Calculated properties

the reaction Hf(N(CH3)2)(Cp)* → Hf(N(CH3)2)* + (Cp)* on Si-terminated HfSi(210) (axes b < c < a) by rev-vdW-DF2 (remark: the saddle has no imaginary mode on a rigid slab; a much lower path may exist) -> transition-state Hf–C bond length for the bond being broken 3.52 Å, q_Bader(ads) at the TS -0.21 e, ZPE correction to Ea,fwd -0.02 eV